CaTlO$_{3}$ (Pm$\bar{3}$m, cubic) / SCAN / heat of formation: -1.2 eV per atom
HgPbTe$_{2}$ (P$\bar{4}$m2, tetragonal) / vdW-DF-cx / heat of formation: 0.0 eV per atom
HfTi$_{4}$C$_{4}$P (I4/mmm, tetragonal) / GGA-PBEsol / heat of formation: -0.7 eV per atom
LiZrRhGe (F$\bar{4}$3m, cubic) / HSE06 hybrid DFT / heat of formation: -0.9 eV per atom